Computed values

crystal & method & remark & static dielectric constant \\
\hline
amorphous Zn$_{25.5}$Ge$_{12.6}$Sn$_{3.8}$O$_{58.2}$ & r2SCAN & a learned potential made the glass & 11.3 \\
amorphous Sb30Ge10Se36Te24 & r2SCAN & a learned potential made the glass & 31.2 \\
amorphous Si63Mg37 oxynitride with 30% N & r2SCAN & a learned potential made the glass & 7.44 \\
amorphous Si$_{34.8}$Al$_{7.6}$O$_{10.4}$N$_{47.2}$ & r2SCAN & a learned potential made the glass & 8.67 \\
amorphous Si$_{21.8}$Mg$_{10.2}$B$_{5.6}$O$_{62.3}$ & r2SCAN & a learned potential made the glass & 5.11 \\
amorphous La$_{18.5}$Hf$_{14.8}$Pb$_{1.9}$Te$_{1.9}$O$_{63}$ & r2SCAN & a learned potential made the glass & 21.8 \\
amorphous Si$_{23.7}$B$_{17.9}$O$_{26.9}$N$_{31.6}$ & r2SCAN & a learned potential made the glass & 5.79 \\
amorphous Ti$_{12.2}$Ta$_{11.6}$Zr$_{7.5}$O$_{68.6}$ & r2SCAN & a learned potential made the glass & 23.0 \\
amorphous GeTeSe (atomic ratio Ge:Te:Se = 5:30:65) & r2SCAN & a learned potential made the glass & 15.5 \\
amorphous SiSeS (atomic ratio Si:Se:S = 5:50:45) & r2SCAN & a learned potential made the glass & 6.06 \\
amorphous Si$_{32.5}$B$_{8.1}$O$_{23.8}$N$_{35.6}$ & r2SCAN & a learned potential made the glass & 6.38 \\
amorphous Al$_{23.7}$Ba$_{15.1}$B$_{4.3}$O$_{57}$ & r2SCAN & a learned potential made the glass & 9.44 \\
amorphous Al$_{13.9}$Hf$_{13.2}$Zr$_{8.6}$O$_{64.3}$ & r2SCAN & a learned potential made the glass & 17.2 \\
amorphous GeSbTeSe (atomic ratio Ge:Sb:Te:Se = 20:12:18:50) & r2SCAN & a learned potential made the glass & 16.0 \\
amorphous Zn$_{27}$W$_{8.1}$Ge$_{3.2}$Mg$_2$O$_{59.7}$ & r2SCAN & a learned potential made the glass & 11.5 \\
amorphous GeSiTeSe (atomic ratio Ge:Si:Te:Se = 43:6:27:24) & r2SCAN & a learned potential made the glass & 22.4 \\